First-principles data

## ScInN2 in P-1, neutral Sc vacancy (site 2 of 2), 24-atom cell
HSE06 hybrid DFT results
calculated largest spacing between adjacent energy levels near the Fermi level: 1.566 eV
calculated energy gap between occupied and unoccupied states: 0.000 eV
total spin moment per cell: 2.999 Bohr magnetons
maximum local spin moment: 0.350 Bohr magnetons